First-principles data

According to r2SCAN meta-GGA, orthorhombic Mn3Ir2Sb3 (Imm2) has a B_0 of 89 GPa.

At the r2SCAN meta-GGA level, rhombohedral Sr3BiCuTi3O12 (R3c) shows a B_0 of 143 GPa.

At the r2SCAN meta-GGA level, MgCo4ZnB4 (P2/c) shows a B_0 of 144 GPa.

According to r2SCAN meta-GGA, triclinic Bi7As9O24 (P1) has a B_0 of 29 GPa.

At the r2SCAN meta-GGA level, monoclinic Mg13TeS12 (C2/m) shows a B_0 of 74 GPa.

At the r2SCAN+U level, trigonal RbNiIO6 (P312) shows a B_0 of 61 GPa.

According to r2SCAN+rVV10, hexagonal La3MnGaSe7 (P6_3) has a B_0 of 54 GPa.

At the r2SCAN meta-GGA level, tetragonal KSr2Hf2TiON5 (P4/nmm) shows a B_0 of 106 GPa.